First-principles data

DFT-r2SCAN gives MgCuGa₂ [Cmcm] a mean atomic volume of 16 A^3/atom.

DFT-PBEsol predicts that SrYPt2Sb2 [P-3m1] has a density ρ of 9.29 g/cc and a total density of states (TDOS) at E_F of 0.52 per eV per atom.

DFT-r2SCAN gives LiC [R-3m] a magnetic moment per atom of 0.0 μB per atom.

DFT-r2SCAN gives Cs₂ZnSiTe₄ [C2] a mean atomic volume of 41 A^3/atom.

DFT-HSE06 gives MgZnTiO₄ [Imma] a magnetic moment per atom of 0.0 μB per atom.

DFT-HSE06 predicts that Mg2SnO4 [Cmmm] has a calculated smallest valence-to-conduction band separation at the same k-point of 5.20 eV, a density ρ of 4.73 g/cc and a ΔE vs. competing phases of 123 meV/atom. Experimentally, Mg2SnO4 (Fd-3m) has a density of 4.74 g/cm³.

r2SCAN+rVV10 predicts that Ca₃UAs₄ [I4/mmm] has a proportion of heat-carrying phonon scattering due to four-phonon interactions in an r2SCAN BTE calculation at 300 K of 16 % and a lattice thermal conductivity along the most conductive direction at 300 K (BTE, r2SCAN) of 11.51 W m-1 K-1.

r2SCAN+rVV10, for the best-conducting or the mean polarisation gives K3Au4Zn5 [P-3m1] (wavelength: 633, thickness: 10) a ħω_p of the lowest plasmon (most conductive polarisation or polarisation average) of 7.36 eV.

r2SCAN+rVV10 gives ScNiSi₃ [Cmmm] a mean atomic volume of 15 A^3/atom.

DFT-r2SCAN predicts that CaZr₂N₃ [Immm] has a density ρ of 5.78 g/cc, a cohesion energy of 6.44 eV/atom and a total density of states (TDOS) at E_F of 0.21 per eV per atom.

G0W0 with spin-orbit coupling predicts that sodium bismuth fluoride (NaBiF₄) [P3] has a calculated band gap E_g of 6.9 eV.

Boltzmann transport at a constant relaxation time (r2SCAN's bands fitted to HSE06's, with spin-orbit coupling) predicts that barium aluminum niobate (Ba₂AlNbO₆) [P3̄m1] (temperature: 600, bands: hse06, doping: 21) has a Seebeck coefficient at 600 K and an electron concentration of 10²¹ cm⁻³ in the constant relaxation time approximation of -105 μV K⁻¹, an electron conductivity effective mass at n = 10²¹ cm⁻³ and 600 K of 3.57 m_e, a N_v*K* at 600 K for an electron density of 10²¹ cm⁻³ of 0.4, a power factor S²σ at optimal electron doping at 600 K for a relaxation time of 10 fs of 8.7 μW/(cm K²), a maximum n-type power factor along the best axis at 600 K (τ = 10 fs) of 12.5 μW/(cm K²) and a ratio of the maximum n-type power factor along the best axis to the worst-axis power factor at the same carrier concentration and 600 K of 13.3.

DFT-PBEsol predicts that SrPtSi₃ [I4mm] has a resistivity of a square wire of width 8 nm at 300 K of 35.7 μΩ·cm.

DFT-r2SCAN gives SrPt₂B₂C [I4/mmm] a mean atomic volume of 13 A^3/atom.

DFT-r2SCAN gives Th3Mg2Si3 [P63/mcm] a density ρ of 7.07 g/cc, a cohesion energy of 4.81 eV/atom and a total density of states (TDOS) at E_F of 0.636 per eV per atom.

DFT-r2SCAN gives Nb₂N₃ [R3̄c] an E_f of -1.0 eV/atom.

DFT-PBEsol gives Y₂AlSi₃ [P6/mmm] a mean atomic volume of 19 A^3/atom.

DFT-r2SCAN predicts that Ba₄Ti₃Si₃O₁₆ [Cmc2₁] has a density ρ of 4.36 g/cc, a ΔE vs. competing phases of 25 meV/atom and a cohesion energy of 6.43 eV/atom.

r2SCAN+rVV10 predicts that BaTlPbH [P3m1] has a magnetic moment per atom of 0.0 μB per atom.

rev-vdW-DF2 gives hafnium silicon selenide (HfSiSe) [P4/nmm] a magnetic moment per atom of 0.0 μB per atom.

AMSET (r2SCAN's bands fitted to HSE06's, with spin-orbit coupling) predicts that Lu₂MgSe₄ [R3̄m] (temperature: 300, bands: hse06, carriers: holes, doping: 19) has a thermoelectric power from AMSET for 10¹⁹ holes/cm³ at 300 K of 292 μV K⁻¹.

DFT-r2SCAN predicts that YMg₃Al₅Si₃N₁₂ [P1] has a high-frequency dielectric constant ε_∞ of 4.38, a lowest optical phonon frequency ω_opt(Γ) of 125 cm-1, a highest Γ-point phonon frequency including LO–TO splitting of 1028 cm-1 and a mean wavenumber of the polar vibrational modes of 385 cm-1.

DFT-r2SCAN predicts that Ce₂N₂S [P3̄m1] has a magnetic moment per atom of 0.0 μB per atom.

r2SCAN+rVV10 predicts that NbOI3 [C2] has a mean atomic volume of 31 A^3/atom.